Computed values

crystal, symmetry, functional, remark, result
VBeSi, "P6_3/mmc, No. 194", DFT-r2SCAN, -, maximum on-site magnetic moment 1.10 Bohr magnetons; saturation magnetization 0.42 T; magnitude of the spin polarization at the Fermi level 22 %
Cu3HfO4, C2/m, DFT-r2SCAN, -, maximum on-site magnetic moment 0.60 Bohr magnetons; saturation magnetization 0.00 T; ferromagnetic stabilization energy relative to the lowest competing magnetic order -11 meV per magnetic atom
KTcO3, "Pm-3m, No. 221", r2SCAN+rVV10, -, maximum on-site magnetic moment 0.69 Bohr magnetons; saturation magnetization 0.00 T; magnitude of the spin polarization at the Fermi level 0.00 %; ferromagnetic stabilization energy relative to the lowest competing magnetic order -29 meV per magnetic atom
Ni3SiO5, "C2/m, No. 12", DFT-r2SCAN, -, maximum on-site magnetic moment 1.59 Bohr magnetons; saturation magnetization 0.00 T; ferromagnetic stabilization energy relative to the lowest competing magnetic order -107 meV per magnetic atom
Ca2AlGeO6, "P2_1/c, No. 14", r2SCAN+rVV10, the magnetic order is undecided, maximum on-site magnetic moment 0.16 Bohr magnetons; saturation magnetization 0.11 T; magnitude of the spin polarization at the Fermi level 80 %; ferromagnetic stabilization energy relative to the lowest competing magnetic order 2.6 meV per magnetic atom
Y5Ge2Te2, Cmce, r2SCAN+rVV10, the magnetic order is undecided, maximum on-site magnetic moment 0.09 Bohr magnetons; saturation magnetization 0.03 T; magnitude of the spin polarization at the Fermi level 5 %
ordered Zr0.75Ti0.25N, "Pm-3m, No. 221", DFT-r2SCAN, the magnetic order is undecided, maximum on-site magnetic moment 0.28 Bohr magnetons; saturation magnetization 0.00 T; magnitude of the spin polarization at the Fermi level 0.00 %; ferromagnetic stabilization energy relative to the lowest competing magnetic order -2.5 meV per magnetic atom
Mg3BiN, "P6_3/mmc, No. 194", r2SCAN+rVV10, the magnetic order is undecided, maximum on-site magnetic moment 0.06 Bohr magnetons; saturation magnetization 0.01 T; magnitude of the spin polarization at the Fermi level 52 %